| compound | symmetry | method | electric field gradient V_zz at Sc [×10²¹ V/m²] | η of the EFG at Sc | abs(C_Q) for Sc [MHz] | highest nuclear quadrupole resonance frequency of scandium [MHz] | electric field gradient V_zz at Ga [×10²¹ V/m²] | η of the EFG at Ga |
|---|---|---|---|---|---|---|---|---|
| Ga4 Ni13 Sc6 | Im-3m, cubic | r2SCAN | -0.76 | 0.00 | 4.06 | 0.870 | 10.3 | 0.00 |